DFT results

clean (110) surface of RuAl, surface Ru atom (bonded to 6 Al and 4 Ru, and to O of the adsorbate; 0.1 Å above the adsorbate-free surface's top heavy atom) beside intact adsorbed SOCl2, coverage 1.00 per nm²; RPBE ΔSCF on r2SCAN+rVV10 geometries (remark: its lab check passed, but had no case like this; partly dissociated, with a bond stretched by over 18%; at best metastable, as a reacted form is lower); Ru 3d5/2 BE shift from the substrate signal 0.20 eV